{"compound": "SiGe3C2O2S2", "space_group": "P1", "method": "DFT (PBE)", "volume [Å³/atom]": 17.7}
{"compound": "Zn2TiO4", "space_group": "P4322", "method": "r2SCAN meta-GGA", "formation energy per atom [eV per atom]": -2.39, "experiment": "formation enthalpy -1649.8 kJ/mol (tetragonal, 298 K)"}
{"compound": "Mo2WNb2", "space_group": "R-3m", "method": "PET-MAD-S 1.6 (machine-learned potential)", "formation energy per atom [eV per atom]": -0.04}
{"compound": "AlCo2Ti(110) surface", "space_group": "P4/mmm", "system": "8.3 Å thick film", "method": "DFT (PBEsol)", "surface formation energy [J m-2]": 2.00}
{"compound": "Sn8AuPd(010) surface", "space_group": "C222", "system": "5.8 Å thick film", "method": "DFT (PBEsol)", "work function φ [eV]": 4.20}
{"compound": "Al3AsSb2", "space_group": "P3m1", "system": "silicon-on-antimony substitution (site 4 of 4), doped with 25% silicon", "method": "DFT (PBEsol)", "theoretical HOMO-LUMO gap [eV]": 0.000}
{"compound": "ordered GaTe0.5Se0.5", "space_group": "Cm", "method": "PBE+D3(BJ)", "DOS near E_F (about ±0.2 eV) [states/eV per atom]": 0.015}
{"compound": "In2PAs", "space_group": "R3m", "system": "(11-20) surface, 6.4 Å film", "method": "DFT (PBE)", "mean NN distance [angstrom]": 2.591, "distance between the top and bottom atomic planes of the slab [angstrom]": 4.897, "shortest interatomic contact [angstrom]": 2.543}
{"compound": "tetragonal ZnF2(001) surface", "system": "7.8 Å thick film", "method": "DFT (PBEsol)", "electron affinity [eV]": 4.04}
{"compound": "ordered CoTa0.5Nb2.5S6", "space_group": "P321", "method": "DFT (PBEsol)", "theoretical density [g/cm^3]": 5.971, "mean NN distance [angstrom]": 2.331, "cell length a [angstrom]": 5.680, "c-axis lattice parameter [angstrom]": 11.43, "mean bond length at the Ta site for 6-fold coordination [angstrom]": 2.456, "mean bond length at the Nb site for 6-fold coordination [angstrom]": 2.461}
{"compound": "Al2In2BP5", "space_group": "Cm", "method": "HSE06@PBE", "theoretical smallest valence-to-conduction band gap at the same k-point [eV]": 1.673}
{"compound": "ZrS2", "space_group": "P63mc", "method": "DFT-LDA", "volume [Å³/atom]": 21.3}
{"compound": "Sn3Au3CuAg", "space_group": "Pm", "system": "neutral gold vacancy (site 2 of 3), calculated in a cell of 32 atoms", "method": "DFT (PBE)", "DOS near E_F (about ±0.4 eV) [states/eV per atom]": 0.451}
{"compound": "CdMg5", "space_group": "C2/m", "system": "neutral cadmium vacancy, 36-atom host supercell, Mg-rich regime", "method": "LAK", "remark": "doubtful: it includes the strain energy of another functional's geometry", "ΔE_f [eV]": 1.00}
{"compound": "GeSiN2O", "space_group": "Cm", "system": "aluminum-on-silicon substitution, doped with 25% aluminum", "method": "HSE06 hybrid DFT", "theoretical widest gap in the density of states around E_F [eV]": 3.738, "theoretical HOMO-LUMO gap [eV]": 0.212, "net spin magnetisation per cell [Bohr magnetons]": 0.993, "maximum atom-resolved spin moment [Bohr magnetons]": 0.298}
{"compound": "In2Hf2O7", "space_group": "C2/m", "method": "AM05", "formation energy per atom [eV per atom]": -2.52}
{"compound": "Ga4SeS3", "space_group": "Pm", "system": "neutral Ga interstitial, 32-atom cell", "method": "PBE+D3(BJ)", "remark": "doubtful: the moment doesn't fit the electron count, so bands are partly filled on this k-mesh", "net spin magnetisation per cell [Bohr magnetons]": 0.892, "maximum atom-resolved spin moment [Bohr magnetons]": 0.122}
{"compound": "ordered ZnS0.75Se0.25(11-20) surface", "space_group": "P3m1", "system": "3.8 Å thick film", "method": "revPBE", "electron affinity [eV]": 2.69}
{"compound": "tsumoite (BiTe)", "system": "lead-on-bismuth substitution (site 1 of 3), 1 of 18 replaced", "method": "PBE+D3(BJ)", "ΔE_sub [eV]": -0.12}
{"compound": "HfSnO4", "space_group": "Cmmm", "method": "DFT (PBEsol)", "cell length a [angstrom]": 6.774, "lattice parameter b [angstrom]": 6.825, "c-axis lattice parameter [angstrom]": 3.195, "theoretical density [g/cm^3]": 8.122, "mean NN distance [angstrom]": 2.073, "mean bond length at the Sn site for 6-fold coordination [angstrom]": 2.078}
{"compound": "zinc-blende GaN", "system": "carbon-on-nitrogen substitution, 1 of 16 replaced", "method": "PBE+D3(BJ)", "remark": "doubtful", "net spin magnetisation per cell [Bohr magnetons]": 0.338, "maximum atom-resolved spin moment [Bohr magnetons]": 0.083}
{"compound": "ordered In0.5Ga0.5As(100) surface", "space_group": "Pmn21", "system": "4.2 Å thick film", "method": "HSEsol", "theoretical band gap [eV]": 2.20, "experiment": "In0.5Ga0.5As (alloy, F-43m): band gap 0.72 eV (polycrystal, 300 K, direct, n = 5e16 to 2.5e18 cm-3, photoconductivity)"}
{"compound": "Nb2AsP", "space_group": "Imm2", "system": "(010) surface, 5.1 Å film", "method": "DFT (PBEsol)", "work function φ [eV]": 4.46}
{"compound": "fcc Ac(110) surface", "system": "7.8 Å thick film", "method": "DFT (PBEsol)", "theoretical band gap [eV]": 0.00}